amorphous SiO2 surface bearing 4.1 OH per square nanometre, etch step (*O)3Si(OH) + HF(g) + HF(g) → (*O)2SiF(OH) + *OH + HF(g) (HF breaking the Si-O back bond, with a second HF as the proton's relay), one Si at the site coordinated before the step to O at 1.59, 1.61, 1.64 and 1.65 Å, 1.45 nm² simulation cell by ωB97M-V//r²SCAN+rVV10 (remark: not checked against measurements; one patch of a glass that a learned potential made; one site of one small amorphous model; the surface is metastable, as it has a lower form) => co-adsorption energy of both molecules before reaction (negative if bound) -1.27 eV